## clean 2×2 adatom–rest-atom reconstructed Si(111), etch step PF3(g) → F (on 1 Si) + PF2 (on 1 Si), with the surface's Si-Si and Si-Si parted, and Si-Si formed (PF3 breaking its P-F bond), simulation cell with a 1.54 nm² cross-section parallel to the surface
RPBE//r2SCAN+rVV10 results
remark: not checked against measurements; a lower path may exist
E_a from the adsorbed state: 0.95 eV
relative energy of the transition state, with the separated reactants as zero: 1.04 eV
backward reaction barrier: 2.25 eV
maximum energy climb along the reaction path, from any state to a later one: 1.04 eV

## otherwise H-covered 3C-SiC(001)-2×1, reaction SiH3* → SiH2* + H* (decomposition of an adsorbed fragment; the group's H moves to a surface Si atom that is bonded to its site) at the two atoms of one dimer (Si-SiH3 and bare Si), cell cross-section 1.52 nm² parallel to the surface
HSE06-D3(BJ)//r2SCAN+rVV10 results
remark: r2SCAN+rVV10 missed its lab check on barriers
forward activation energy: 1.13 eV
backward reaction barrier: 1.16 eV

## β-Si3N4(0001) with 6.0 NH2 and 6.0 NH per nm², reaction N-BCl2* + NH3 → N-BCl(NH2)* + HCl (co-reactant's ligand exchange; following N-H* + BCl3 → N-BCl2* + HCl; the grafted B is bonded to one NH of the surface), 1.50 nm² cell
ωB97M-V//r2SCAN+rVV10 with a CCSD(T) cluster correction results
remark: r2SCAN+rVV10 missed its lab check on barriers
activation barrier, largest rise from a minimum to a saddle: 0.48 eV
E_a,rev (largest minimum-to-saddle rise): 0.68 eV

## H/Ge(111) at a coverage of one H on every top-layer Ge atom, etch step (*Ge)SiBr3 + HF(g) → *GeH + SiBr3F(g) (HF breaking the last Si-Ge back bond), computational cell spanning 1.25 nm² in the surface plane
RPBE//r2SCAN+rVV10 results
remark: r2SCAN+rVV10 missed its lab check on barriers
E_a (from the adsorbed state): 1.87 eV
transition-state energy minus the sum of the isolated reactant energies: 1.86 eV
ΔE‡_rev (adsorbed products → TS): 2.93 eV